| compound | case | theory | remark | Si 2p3/2 core ionization energy (relative to the vacuum level of the surface with no adsorbate, calibrated using one experimental peak) [eV] | Si 2p3/2 core-level shift with respect to the substrate line [eV] |
|---|---|---|---|---|---|
| fully H-covered Si(110) (one terminal H per top Si) | surface Si atom (bonded to 3 Si, and to C of the adsorbate; 0.1 Å above the adsorbate-free surface's top heavy atom) beside reacted C2H4 (turned into C2H5 (with H from the slab, on Si)), 0.80 nm⁻² coverage | PBEsol ΔSCF on r2SCAN+rVV10 geometries | other products may be lower | 104.15 | 0.12 |